Simulation summary

Crystal & Space group & Functional & Phonon-limited resistivity at 300 K along the best direction in r2SCAN [μΩ cm] \\
\hline
Nb$_2$VC$_2$ & C2/m, #12 & r²SCAN & 21.25 \\